Simulation summary

the reaction of Rh(CH₂CHCH₂)* with O* forming Rh* and CH₂CHCH₂O* on Rh(111) was studied in rev-vdW-DF2 (remark: the saddle is only one stage's, and another may be higher; DFT didn't follow the whole path), where its transition-state Rh–C bond length for the bond being broken equals 2.17 angstrom, its d(C–O) at the transition state for the incipient bond equals 1.97 angstrom, its TS imaginary mode frequency with a frozen slab (absolute value) equals 393 cm^-1, its q_Bader(ads) at the TS equals -0.59 e and its zero-point energy contribution to the forward activation barrier equals -0.07 eV.